Simulation summary

PBE predicts that cubic CdF₃K has a mean electron mass of 0.45 electron masses.
PBE gives B2PN (space group P-4m2) a mean electron mass of 0.29 electron masses.